Calculated properties

DFT (r2SCAN) gives an O atom (bonded to 3 Ga; 3.04 Å from the defect) at interstitial H (charge -1; as H on metal; nearest metals Ga at 1.6 Å, Ga at 2.6 Å, Ga at 2.7 Å, Ga at 2.8 Å and Zn at 2.9 Å) in amorphous GaZnO_x (Ga/Zn = 5/1) (remark: not checked against measurements; a learned potential made the glass; usually not the lowest form at this charge; without the cell's charged background, about 0.2 eV higher per unit of positive charge; with the core hole its sign may differ) an initial-state contribution to the O 1s binding energy shift from the average over O atoms in the defect-free film of -0.01 eV and an initial-state O 1s core-level binding energy shift relative to the same atom in the defect-free structure of -0.04 eV.
HISS + one-dimensional multiphonon theory with HSE06 coupling gives a Be–vacancy defect pair (Be_Ga–V_N) in gallium nitride (GaN) (M_tot = 0 μ_B at q = +2, M_tot = 1 μ_B at q = +1) (remark: one charge is never the lowest (negative U); such values missed their lab check badly, and real capture can be far faster) a σ_p(T = 300 K) for direct multiphonon capture of a hole at a defect of charge +1 of 5.9e-19 cm².
hybrid DFT (HSE06) gives a N–O defect pair (N_B–O_N) in hexagonal boron nitride (at the measured lattice, charge 0, spin 1/2, about Cs symmetry, nucleus: B with 3 N at 1.46 to 1.48 Å, 2.49 Å from the atom with the most spin, mean of 2 alike) a C_Q(¹¹B) of 3.45 MHz, a η_Q of 0.09, a net spin within the atom's Voronoi cell of 0.038 electrons, a s-orbital spin population in the atom's PAW sphere of 0.003 electrons and a local p-channel spin population (PAW-sphere projection) of 0.020 electrons.
LAK on r²SCAN geometries predicts that an In atom (bonded to 5 O; 3.17 Å from the defect) at interstitial H (charge +1; as a hydroxyl; nearest metals In at 2.7 Å, Zn at 2.7 Å, In at 2.8 Å, In at 2.9 Å and In at 3.2 Å) in amorphous In-Zn oxide (In:Zn = 5:1) (remark: such values missed their lab check, which had only other elements; a learned potential made the glass; includes a lasting rearrangement of the glass) has a ¹¹⁵In nuclear quadrupole coupling constant (C_Q) of 275 MHz.
LAK on r²SCAN geometries predicts that an O atom (bonded to 1 Ga and 2 Zn; to 1 Ga and 3 Zn without the defect; 3.20 Å from the defect) at an O vacancy holding one H (charge +1; as H on metal; the missing O was bonded to 4 Zn; nearest metals Zn at 1.7 Å, Zn at 1.9 Å, Zn at 2.1 Å, Zn at 2.4 Å and Zn at 3.4 Å) in amorphous Ga-Zn oxide (Ga:Zn = 1:2) (remark: such values missed their lab check; a learned potential made the glass) has a ¹⁷O quadrupole coupling C_Q (eQV_zz/h) of 4.45 MHz.
LAK on r²SCAN geometries predicts that an O atom (bonded to 1 Ga and 3 Zn; 2.78 Å from the defect) at interstitial H (charge -1; as H on metal; nearest metals Zn at 1.7 Å, Ga at 1.9 Å, Zn at 2.1 Å, Ga at 2.4 Å and Zn at 2.9 Å) in amorphous In-Ga-Zn-O (In:Ga:Zn = 1:3:6) (remark: such values missed their lab check; a learned potential made the glass; usually not the lowest form at this charge; the sign means little, as η is near 1) has a ¹⁷O quadrupole coupling C_Q (eQV_zz/h) of -3.39 MHz.
optB88-vdW//rev-vdW-DF2 gives SiH2Cl adsorbed on the N(CH3)2-precovered Si-terminated TaSi2(10-12) surface (3.9 N(CH3)2/nm²) (periodic surface cell of 1.53 square nanometres) (remark: the same calculation in rev-vdW-DF2 missed its lab check on clean surfaces; the layer rearranges into a higher form than its reference, and a lower one may exist) an energy of formation from SiH4(g), HCl(g) and H2(g) of -1.10 eV and an adsorption energy difference from the bare surface (positive if weaker) of 0.48 eV.
r²SCAN+rVV10 gives the band of the O-C stretch of CH3 bonded to O (one mode per cell) at the reacting site before the step OMe* → O* + CH3* (earlier: OMe is adsorbed alone) on bare Mo(110) surface (slab model with a cell area of 1.1 nm²) an average interatomic distance in the bonds that stretch of 1.438 Å and an interatomic force constant along the bond axis, from the Cartesian Hessian of 17.3 eV/Å².
DFT (r2SCAN) gives vacancy-mediated migration of K in trimolybdenum silicide (Mo3Si) (space group Pm-3n) (Mo-substitutional, in a pair with V_Mo, rich limits at Δμ_i = 0 or zero vacancy formation energy, whichever is reached first, without other compounds) (remark: this method missed its lab check; diffusion in real samples may be far faster) a diffusion activation energy at the equilibrium vacancy concentration under Mo-rich conditions of 4.18 eV and a diffusion activation energy at the equilibrium vacancy concentration under Si-rich conditions of 3.74 eV.
rev-vdW-DF2 on r²SCAN+rVV10 geometries gives H (one atom) on suspended Stone-Wales-defective graphene (remark: r2SCAN+rVV10 missed the one such barrier measured; bonds of the sheet break open; the atom probably desorbs more easily than it passes; partly strain, at r2SCAN+rVV10's lattice constant) an energy barrier from its landing spot through the sheet to the opposite side of 3.08 eV.
RPBE//r²SCAN+rVV10 predicts that the reaction Al* + 3 F* + 3 Htfac(g) → Al(tfac)3(g) + 3 HF(g) (tfac = trifluoroacetylacetonate) at the added Al atom (originally bonded to 5 F) on α-AlF3(01-12) with an added AlF3 monomer (in-plane supercell area: 1.92 nm2) (remark: r2SCAN+rVV10 missed its lab check on which materials etch) has an overall energy of reaction per atom etched of 1.57 eV.
binary-encounter-Bethe (BEB) theory on Hartree-Fock orbitals with an ωB97M-V threshold gives gaseous SiF(NMe2)3 (name: tris(dimethylamino)fluorosilane) (remark: this method missed its lab check) a maximum total electron-impact ionization cross section of 26.7 Å².